When BaCu2PCl in #107 is calculated with GGA-PBE, the cell volume per atom is 24.8 Å^3/atom.